| compound | space group | case | method | remark | result |
|---|---|---|---|---|---|
| hexagonal TaN (tantalum mononitride) | P-6m2, no. 187 | interstitial P, P pushes one N aside and takes its lattice position, P2 atmosphere at 1 bar, barring compound formation | PBEsol on rescaled r²SCAN geometries | not checked against measurements; the small cell strains the interstitial, raising its energy | log10 of the phosphorus solubility (atoms per host atom) at 100 °C -86.9; log10 of the phosphorus solubility (atoms per host atom) at 400 °C -50.3; log10 of the phosphorus solubility (atoms per host atom) at 800 °C -33.2 |
| cubic Ni (nickel) | Fm-3m, no. 225 | interstitial P, FM, at 1 bar P2, compound formation neglected | r²SCAN on rescaled RPBE geometries | not checked against measurements; this functional tends to overestimate metals' moments | log10 of the phosphorus solubility (atoms per host atom) at 100 °C -16.9; log10 of the phosphorus solubility (atoms per host atom) at 400 °C -11.6; log10 of the phosphorus solubility (atoms per host atom) at 800 °C -9.1 |
| hexagonal Ti (titanium) | P6_3/mmc, no. 194 | interstitial P, P2 partial pressure of 1 bar, provided no compound precipitates | r2SCAN meta-GGA | not checked against measurements; beyond the dilute limit, so only a formal value | log10 of the phosphorus solubility (atoms per host atom) at 100 °C 23.2; log10 of the phosphorus solubility (atoms per host atom) at 400 °C 10.7; log10 of the phosphorus solubility (atoms per host atom) at 800 °C 4.9 |
| Ni3Al | Pm-3m | interstitial P, under 1 bar of P2, if no compound forms | r²SCAN+rVV10 on rescaled r²SCAN geometries | not checked against measurements; run without spin, though r2SCAN would give the crystal moments | log10 of the phosphorus solubility (atoms per host atom) at 800 °C -2.9 |
| cubic Ta (tantalum metal) | Im-3m, no. 229 | interstitial P, in equilibrium with PH3 and H2 at 1 bar each, compound phases excluded | PBEsol on rescaled r²SCAN geometries | not checked against measurements; beyond the dilute limit, so only a formal value | log10 of the phosphorus solubility (atoms per host atom) at 800 °C -0.8 |
| Pd | Fm-3m | interstitial P, under 1 bar each of PH3 and H2, if no compound forms | PBEsol on rescaled r²SCAN geometries | not checked against measurements; run without spin, though r2SCAN would give the crystal moments; beyond the dilute limit, so only a formal value | log10 of the phosphorus solubility (atoms per host atom) at 100 °C 16.4; log10 of the phosphorus solubility (atoms per host atom) at 400 °C 9.3; log10 of the phosphorus solubility (atoms per host atom) at 800 °C 6.1 |
| cubic Co (cobalt metal) | Fm-3m, no. 225 | one phosphorus atom captured by a single vacancy, 1 bar P2 atmosphere, ferromagnetic host with equilibrium vacancy content, ignoring any compound formation | PBEsol on rescaled RPBE geometries | not checked against measurements; beyond the dilute limit, so only a formal value | log10 of the phosphorus solubility (atoms per host atom) at 100 °C 27.4; log10 of the phosphorus solubility (atoms per host atom) at 400 °C 13.5; log10 of the phosphorus solubility (atoms per host atom) at 800 °C 7.1 |
| cubic W (wolfram) | Pm-3n, no. 223 | one phosphorus atom captured by a single vacancy, most stable of the inequivalent W sites, vacancies equilibrated, in 1 bar of P2, assuming no compound precipitates | RPBE on rescaled r²SCAN geometries | not checked against measurements | log10 of the phosphorus solubility (atoms per host atom) at 100 °C -7.9; log10 of the phosphorus solubility (atoms per host atom) at 400 °C -6.1; log10 of the phosphorus solubility (atoms per host atom) at 800 °C -5.1 |